- otherwise H-covered Si(001)-2×1, reaction Cl* + H* → HCl(g) (recombinative desorption) at the two atoms of one dimer (Si-Cl and Sn-H), 2.36 nm² cell: HSE06-D3(BJ)//r2SCAN+rVV10 with a CCSD(T) cluster correction (remark: not checked against measurements) reaction energy (to the separated products) 2.27 eV, reaction energy (to the adsorbed products, before desorption) 2.00 eV, desorption energy of the gaseous product 0.27 eV
- the reaction SiCl2N(CH3)2* → N(CH3)2* + SiCl2* on Si-terminated tetragonal WSi2(112): rev-vdW-DF2 (remark: not checked against measurements) reaction energy (each species adsorbed separately) 0.19 eV
- SiHI3* -> SiHI2* + I* on RhSi(011) with the MnP structure, Si-terminated, in the b < a < c setting: RPBE//rev-vdW-DF2 (remark: not checked against measurements) reaction energy (each species adsorbed separately) -1.56 eV
- Ni(111): H2O2* → 2 OH*: r2SCAN+rVV10//rev-vdW-DF2 (remark: not checked against measurements) reaction energy (each species adsorbed separately) -4.35 eV
- methyl-terminated amorphous SiO2 with residual OH (2.8 Si-CH3 and 1.4 OH per nm²), a model of SiOCH, reaction O-H* + AlCl3 → O-AlCl2* + HCl, 1.45 nm² cell: rev-vdW-DF2//r2SCAN+rVV10 (remark: not checked against measurements; one patch of a glass that a learned potential made; the slab may have a lower form) reaction energy (from the separated reactants to the adsorbed products) -0.68 eV, reaction energy (from the separated reactants to the separated products) -0.23 eV, desorption energy of the gaseous product 0.45 eV
- Si(111):F with one F per top Si, etch step (*Si)2SiF2 + F(g) → (*Si)SiF3 + *Si• (F• breaking the Si-Si back bond; once the site has reacted with 1 F2), 1.15 nm² cell: HSE06-D3(BJ)//r2SCAN+rVV10 with a CCSD(T) cluster correction (remark: not checked against measurements; an adsorbed atom starts beneath the surface; the path was followed in a higher electronic state) reaction energy (from the separated reactants to the product) -4.21 eV
- PO* dissociation to O* and P* on the Co/Si-terminated CoSi(100) surface: optB88-vdW//rev-vdW-DF2 (remark: not checked against measurements) reaction energy (each species adsorbed separately) -0.29 eV
- the reaction Ir(cod)* → Ir(cyclo[CH2CH2CHCHCH2CHCHCH])* + H* on Al/Ir-terminated IrAl(110), cod: 1,5-cyclooctadiene: r2SCAN+rVV10//rev-vdW-DF2 (remark: this method puts whole depositions too far uphill) reaction energy (each species adsorbed separately) 0.05 eV
- a-Al2O3 slab with 7.2 surface OH per nm², reaction O-H* + Mo(PhEt)2 → O-Mo(PhEt)(PhEt·H)* (Mo(PhEt)2 = bis(ethylbenzene)molybdenum) at a full inhibitor layer of ethanol (bound by EtOH + OH* → C2H5O* + H2O; 5.4 per nm²), less one molecule per cell,, 1.11 nm² cell: rev-vdW-DF2//r2SCAN+rVV10 (remark: not checked against measurements; a spectator ligand has slipped on or left its metal; one patch of a glass that a learned potential made; the slab has a lower form) reaction energy (from the separated reactants to the adsorbed products) 1.59 eV
- the reaction cyclo[CH2CH2CH2CH2CH2CH2CH2CH]* → cyclo[CH2CH2CH2CH2CH2CH2CHCH]* + H* on Ru(0001): RPBE//rev-vdW-DF2 (remark: not checked against measurements) reaction energy (each species adsorbed separately) -0.89 eV
- H-transfer step from adsorbed CH2C(CH2)OH to the Ir(111) surface, CH2C(CH2)OH* → CH2C(CH)OH* + H*: r2SCAN+rVV10//rev-vdW-DF2 (remark: not checked against measurements) reaction energy (each species adsorbed separately) -0.11 eV
- amorphous HfO2 with 6.7 OH per nm², reaction O-H* + Ru(tmm)(CO)3 → O-Ru(CO)3(tmm·H)* (Ru(tmm)(CO)3 = tricarbonyl(trimethylenemethane)ruthenium) at a full inhibitor layer of ethanol (bound by EtOH + OH* → C2H5O* + H2O; 5.9 per nm²), less one molecule per cell,, 1.19 nm² cell: optB88-vdW//r2SCAN+rVV10 (remark: not checked against measurements; one patch of a glass that a learned potential made) reaction energy (from the separated reactants to the adsorbed products) 1.06 eV